1. polar orthorhombic (Pca21) HfO2 with Ba on 6.25% of the cation sites and W on 6.25% of the cation sites, stress-free, one quasi-random Hf28Ba2W2O64 cell: DFT-PBEsol (remark: not checked against measurements; uncertain, as one strain is very soft) K_VRH 183 GPa, isotropic aggregate shear modulus, (GV + GR)/2 91 GPa